DFT results

Within r2SCAN+rVV10, the etch step (*N)2(*NH)SiF + HF(g) + HF(g) → (*N)2SiF2···*NH2 + HF(g) (HF adding across the Si-N back bond (to *NH), with a second HF as the proton's relay) on amorphous Si3N4 surface bearing 4.3 fluorine atoms and 4.3 NH groups per square nanometer (at the Si that starts bonded to F at 1.59, N at 1.69, N at 1.80 and N at 1.84 Å, 1.16 nm² cell) (remark: one patch of a glass that a learned potential made; one site of one small amorphous model; the surface is metastable, as it has a lower form) is found to have a change in zero-point energy on co-adsorption of the two molecules before they react of 0.16 eV. Within r2SCAN+rVV10, the reaction O-H* + BCl3 + MeNH2 → O-BCl2* + MeNH2·HCl (first ligand exchange) on α-cristobalite SiO2(101) surface with 4.9 single silanol groups/nm² (1.63 nm² cell) is found to have a zero-point correction to the co-adsorption energy of both molecules before reaction of 0.17 eV and a ΔE_ZPE of reaction, separated products minus separated reactants of 0.00 eV. Within r2SCAN+rVV10, the etch step *Ga + *OH + HF(g) + H2O(g) → *Ga-F + H2O(g) + H2O(g) (HF turning OH into H2O, with H2O as the proton's relay) on hydroxylated β-Ga2O3(010), with 5.8 terminal OH and 5.8 bridging OH per nm² (1.37 nm² cell) is found to have a change in zero-point energy on co-adsorption of the two molecules before they react of 0.18 eV and a zero-point vibrational energy (ZPVE) correction to the reaction energy, with reactants and products at infinite separation of 0.00 eV. Within r2SCAN+rVV10, the etch step (*NH)2(*O)Si(OH) + HF(g) + H2O(g) → (*NH)2(*O)SiF + H2O(g) + H2O(g) (HF replacing OH, with H2O as the proton's relay) on amorphous Si2N2O with 1.7 NH2, 3.4 OH and 3.4 NH per nm² (at the Si that starts bonded to O at 1.62, O at 1.66, N at 1.70 and N at 1.73 Å, whose 1.62 Å bond breaks, 1.18 nm² cell) (remark: one patch of a glass that a learned potential made; one site of one small amorphous model; the surface is metastable, as it has a lower form) is found to have a change in zero-point energy on co-adsorption of the two molecules before they react of 0.12 eV.